* cubic aluminium phosphide (AlP) (F4̄3m, #216), fully relaxed (111)[11̄0] shear deformation: r2SCAN length of the most stretched Al–P bond at 17.5% shear strain 2.392 Å, length of the most stretched Al–P bond at 21% shear strain 2.401 Å, length of the most stretched Al–P bond at 24.5% shear strain 2.411 Å, length of the most stretched Al–P bond at 28% shear strain 2.422 Å, length of the most stretched Al–P bond at 31.5% shear strain 2.433 Å, length of the most stretched Al–P bond at 35% shear strain 2.444 Å